1. Ni2Pt5CoFe8 (space group P1), near configuration: GGA-PBEsol density of states within about 0.4 eV of the Fermi level 0.892 states/eV per atom, spin polarisation near the Fermi level -24.85 %, net spin moment of the cell 52.29 μB, largest spin moment on one atom 2.826 μB, interaction energy of the pair (negative for attraction) -0.069 eV
2. TiZr2GeO8 (space group Cmm2), neutral Ge_Zr center (site 1 of 2), 24-atom simulation cell, with respect to the elemental phases: PET-OMat-S (machine-learned potential) defect formation energy 5.89 eV
3. TaVO4 (space group C2/m): r²SCAN largest spin moment on one atom 1.560 μB
4. Al2GaSc2N5 (space group Imm2), neutral Al_Sc center (site 1 of 2), 50-site supercell: HSE mean outward shift of the defect site's first shell of neighbours -0.149 Å, largest shift of a host atom 0.153 Å